[LAK on r²SCAN geometries] reduced-density amorphous InGaZnO4 (ρ = 5.24 g cm⁻³), Zn atom (bonded to 4 O; 3.66 Å from the defect) at an O vacancy holding one H (charge +1; as H on metal; the missing O was bonded to 1 In, 1 Ga and 1 Zn; nearest metals Zn at 1.9 Å, In at 2.2 Å, Zn at 2.7 Å, Ga at 2.9 Å and In at 3.2 Å) (remark: such values missed their lab check; a learned potential made the glass): ⁶⁷Zn quadrupole coupling constant (C_Q) = -26.4 MHz